Computed values

We ran PBEsol on HSE06 geometries on the carbon-vacancy pair (CN–VN) in β-silicon nitride (charge -1, spin 1/2, on the N site with 3 Si at a mean 1.73 Å and the N site with 3 Si at a mean 1.74 Å, about Cs symmetry, nucleus: N with 3 Si at 1.72 to 1.78 Å, 4.55 Å from the atom with the most spin) and found that its a$_{iso}$(¹⁴N) is 16.6 MHz, its dipolar hyperfine coupling T of ¹⁴N (A∥ = A$_{iso}$ + 2T) is 2.48 MHz, its e²Qq/h (¹⁴N) is -2.13 MHz and its N↑ − N↓ in the atom's Voronoi cell is 0.053 electrons.
When a copper-for-gallium substitution (CuGa) in wurtzite gallium(III) nitride (P6$_3$mc) (charge -1, spin 1/2, about Cs symmetry, nucleus: N with 3 Ga at 1.90 to 1.92 Å and 1 Cu at 2.04 Å, 2.04 Å from the atom with the most spin, mean of 2 alike) is calculated with HSE, the a$_{iso}$(¹⁴N) is 4.05 MHz, the dipolar hyperfine coupling T of ¹⁴N (A∥ = A$_{iso}$ + 2T) is 2.03 MHz, the e²Qq/h (¹⁴N) is -1.10 MHz, the asymmetry of the EFG tensor is 0.38, the N↑ − N↓ in the atom's Voronoi cell is 0.033 electrons and the spin-up minus spin-down s occupation in the atom's PAW sphere is 0.002 electrons.
We ran r²SCAN on HSE06 geometries on the vacancy-hydrogen pair (v$_{Al}$–H$_{i}$) in 2H-aluminum nitride (charge +1, spin 3/2, about Cs symmetry, nucleus: N with 4 Al at 1.89 Å, 2.88 Å from the atom with the most spin, mean of 2 alike) (remark: a state with opposed spins is lower; the ground state is unsure; in a test radical the isotropic part was over 25% off the all-electron value) and found that its a$_{iso}$(¹⁴N) is 1.57 MHz and its dipolar hyperfine coupling T of ¹⁴N (A∥ = A$_{iso}$ + 2T) is 0.98 MHz.